DFT results

When the band of the Si-O stretch of OH bonded to Si (mixed with the motion of the slab's own bonds; one mode per cell) at the reacting site after the step O-H* + GaMe3 → O-GaMe2* + CH4 on low-cristobalite SiO2(101) (single-silanol coverage: 4.9 nm⁻²) (simulation cell of 1.6 nm²) is calculated with GGA-PBEsol (remark: the product may have lower forms), the average length of the bonds undergoing the stretching vibration is 1.639 angstrom.